When HfSnS2Te2 (P-3m1, trigonal) is calculated with DFT (LDA), the formation energy per atom is -0.69 eV/atom.

When Sr2Au3Pb (R-3m, rhombohedral) is calculated with r2SCAN-L, the formation energy per atom is -0.52 eV/atom.

When V3W5 (Im-3m) is calculated with PET-OMAD-S (machine-learned potential), the formation energy per atom is -0.08 eV/atom.

When Ta2W3Nb2 (R-3m) is calculated with BEEF-vdW, the formation energy per atom is -0.05 eV/atom.

When Ga5AlSb5As (P3m1, trigonal) is calculated with PBEsol+D3, the formation energy per atom is -0.14 eV/atom.

When Li3Lu2ScPt3Ge3 (Imm2) is calculated with DFT-PBEsol, the formation energy per atom is -0.88 eV/atom.

When CdZn3Pb2O8 (R-3m, rhombohedral) is calculated with DFT-PBEsol, the formation energy per atom is -1.10 eV/atom.

When KNaTeBr6 (P312, trigonal) is calculated with r2SCAN+D3(BJ)-ATM, the formation energy per atom is -1.25 eV/atom.

When MnFe2Ni (I4/mmm, tetragonal) is calculated with PET-OMat-S (machine-learned potential), the formation energy per atom is 0.00 eV/atom.

When Ca2InCuP2 (P-6m2, hexagonal) is calculated with vdW-DF2 (remark: doubtful: it relaxed to a cell whose proportions differ from the given one's by over 8%), the formation energy per atom is -0.52 eV/atom.

We ran DFT-PBEsol on SrAuSi2P3 (P21/m, monoclinic) and found that its formation energy per atom is -0.45 eV/atom.

We ran TPSS on Rh2InSn3 (Fmm2, orthorhombic) (remark: doubtful: it includes the strain energy of another functional's geometry) and found that its formation energy per atom is -0.46 eV/atom.